compound & symmetry & method & result \\
\hline
Cs4CeY3S8 & R-3m, rhombohedral & r2SCAN+rVV10 & separation of the two highest valence bands in the VBM spin channel 2.03 eV; separation of the valence-band edges of the two spin channels 2.00 eV \\
KAg3Mn(CN)6 & P312 & r²SCAN & separation of the two highest valence bands in the VBM spin channel 0.00 eV \\
Ag2NiSnF8 & P2/m, monoclinic & r2SCAN+U & separation of the two highest valence bands in the VBM spin channel 0.00 eV \\
Pb2Ni(PO4)2 & P21/c, monoclinic & r2SCAN+U & separation of the two highest valence bands in the VBM spin channel 0.00 eV \\
NaLiUF6 & P42nm, tetragonal & r2SCAN+U & separation of the two highest valence bands in the VBM spin channel 0.00 eV \\
C8H20Cu4N2O18P4 & P-1, triclinic & r2SCAN+rVV10 & separation of the two highest valence bands in the VBM spin channel 0.29 eV \\
Ca2CrTaO6 & P21/c, monoclinic & r2SCAN+U & separation of the two highest valence bands in the VBM spin channel 0.16 eV \\
TlUF6 & Fm-3m, cubic & r2SCAN+U & separation of the two highest valence bands in the VBM spin channel 0.86 eV; separation of the valence-band edges of the two spin channels 0.76 eV \\
C10H16N6NiO6 & P21/c, monoclinic & r2SCAN+rVV10 & separation of the two highest valence bands in the VBM spin channel 0.00 eV; separation of the valence-band edges of the two spin channels 0.88 eV \\
CsBaMoF6 & Imma & r2SCAN+U & separation of the two highest valence bands in the VBM spin channel 0.00 eV; separation of the valence-band edges of the two spin channels 2.27 eV \\
Li3PdNp2S6 & C2/m, monoclinic & r²SCAN & separation of the two highest valence bands in the VBM spin channel 0.00 eV \\
Rb2TlNiF6 & R-3, rhombohedral & r2SCAN+U & separation of the two highest valence bands in the VBM spin channel 0.55 eV \\
Cs2LiCmAt6 & Fm-3m & r2SCAN+rVV10 & separation of the two highest valence bands in the VBM spin channel 0.00 eV \\
Ce2H2ICl3 & P3m1, trigonal & r2SCAN+rVV10 & separation of the two highest valence bands in the VBM spin channel 0.00 eV; separation of the valence-band edges of the two spin channels 1.72 eV \\
Gd6NpO12 & R-3, rhombohedral & r²SCAN & separation of the two highest valence bands in the VBM spin channel 0.21 eV; separation of the valence-band edges of the two spin channels 0.23 eV \\
KCoMoS3 & P21/m & r²SCAN & separation of the two highest valence bands in the VBM spin channel 0.18 eV \\
AcMnAsO6 & P312 & r2SCAN+U & separation of the two highest valence bands in the VBM spin channel 0.08 eV \\
AgNiF6 & P21/c, monoclinic & r2SCAN+U & separation of the two highest valence bands in the VBM spin channel 0.53 eV \\
Ac2U2O7 & Fd-3m, cubic & r2SCAN+U & separation of the two highest valence bands in the VBM spin channel 0.00 eV \\
NiPdF6 & Fm-3m, cubic & r2SCAN+U & separation of the two highest valence bands in the VBM spin channel 0.00 eV \\
La2NiGeO6 & P21/c, monoclinic & r2SCAN+U & separation of the two highest valence bands in the VBM spin channel 0.08 eV \\
Ba3Mn2PtO9 & R-3m, rhombohedral & r2SCAN+U & separation of the two highest valence bands in the VBM spin channel 0.00 eV \\
CsMnPO4 & Pna21, orthorhombic & r2SCAN+U & separation of the two highest valence bands in the VBM spin channel 0.00 eV \\
Ca2PuZrN4 & P2/m, monoclinic & r²SCAN & separation of the two highest valence bands in the VBM spin channel 0.05 eV \\